Calculated properties

Cu2Sb in P4/nmm | PBEsol (remark: without LO-TO splitting) | top optical phonon: 198 cm⁻¹
GaBAs2 in R3m, -1.5% uniaxial strain along [0001] | PBEsol (remark: without LO-TO splitting) | top optical phonon: 655 cm⁻¹
cubic NaLi2As in Fm-3m | PBEsol (remark: without LO-TO splitting) | top optical phonon: 328 cm⁻¹
hexagonal HfAl2 in P6/mmm | PET-MAD-S 1.6 (machine-learned potential) (remark: without LO-TO splitting) | top optical phonon: 391 cm⁻¹
TiAl3-type InPd3 in I4/mmm | PET-OMAD-S (machine-learned potential) (remark: without LO-TO splitting) | top optical phonon: 202 cm⁻¹
CaAl2Si2-type BaCd2As2 | PBEsol (remark: without LO-TO splitting) | top optical phonon: 166 cm⁻¹
tetragonal Ru2RhPt in I4/mmm | SevenNet-l3i5 (machine-learned potential) (remark: without LO-TO splitting) | top optical phonon: 195 cm⁻¹
NbVCN in P3m1 | r²SCAN (remark: without LO-TO splitting) | top optical phonon: 689 cm⁻¹